Simulation summary

Within rev-vdW-DF2, an ordered monolayer of the phosphonic acid C4H11O3P (R-PO(OH)2 → RPO3* + H2, R = butyl) on bare Cu(100) (remark: this kind of calculation missed its lab check) is found to have a SAM packing density with the lowest energy per adsorbate (3.94 vs 4.51 vs 5.26) of 3.94 molecules/nm². An ordered monolayer of the silanetriol C7H10O3Si (O-H* + R-Si(OH)3 → O-Si(OH)2R* + H2O, R = benzyl) on α-cristobalite SiO2(101) with 4.9 single silanols per nm² was studied in optB88-vdW on rev-vdW-DF2 geometries (remark: this kind of calculation missed its lab check; the silanes aren't cross-linked), where its more stable of the coverages 2.45 and 4.9 by energy per molecule equals 2.45 molecules/nm². An ordered monolayer of the alcohol C18H38O (R-OH → RO* + H*, R = octadecyl, H* on a surface anion) on clean α-Al2O3(0001) surface was studied in BEEF-vdW on rev-vdW-DF2 geometries (remark: this kind of calculation missed its lab check), where its SAM packing density with the lowest energy per adsorbate (2.56 vs 3.41 vs 5.11) equals 2.56 molecules/nm². An ordered monolayer of the phosphonic acid C6H7O3P (R-PO(OH)2 → RPO3H* + ½ H2, R = phenyl) on (111) face of bare gold was studied in r2SCAN+rVV10 on rev-vdW-DF2 geometries (remark: this kind of calculation missed its lab check; without the herringbone reconstruction), where its SAM packing density with the lowest energy per adsorbate (3.43 vs 3.92 vs 4.58) equals 4.58 molecules/nm².